Formula; System; Theory; Remark; Franck–Condon level for the -2 → -3 charge change, measured up from the VBM of monolayer MoS2 [eV]; Energy gained by relaxing the defect in charge state -3 from the geometry of charge state -2 [eV]; Franck–Condon level for the -3 → -2 charge change, measured up from the VBM of monolayer MoS2 [eV]; Energy gained by relaxing the defect in charge state -2 from the geometry of charge state -3 [eV]; ΔQ between the relaxed geometries of charge states -2 and -3 [amu^½ Å]
near-interface V_Mo in a-HfO2/1L MoS2; distance 3.1 Å from interface 2 into the MoS2 monolayer, site bonded to 6 S atoms; HSE06+D3(BJ); "one site in one model; one charge is only metastable; the carrier is trapped on other atoms nearby; not converged with the cell's size; this method missed its lab check"; 2.42; 0.28; 1.99; 0.16; 1.7